With r2SCAN, we obtain for Na₄SiO₄ (sodium orthosilicate) in P-1 a magnetic moment of 0.0 μB per atom. Calculations on BaAl₂O(BO₃)₂ in R32 with r²SCAN+rVV10 yield a magnetic moment of 0.0 μB per atom. Calculations on tetragonal Pt₃Al in P4/mbm with r2SCAN yield a magnetic moment of 0.0 μB per atom. With HSE06, we obtain for CaCN₂ (calcium cyanamide) in R-3m a magnetic moment of 0.0 μB per atom. Calculations on L12 ZrIr3 in Pm-3m with PBE yield a magnetic moment of 0.0 μB per atom. With r2SCAN, we obtain for Zr3Co3SnBi2 in I-4m2 a magnetic moment of 0.0 μB per atom. With PBE, we obtain for Ba₂Ir₂Al in C2/c a magnetic moment of 0.0 μB per atom. With r2SCAN, we obtain for IrCu4Zn in Cmmm a magnetic moment of 0.0 μB per atom.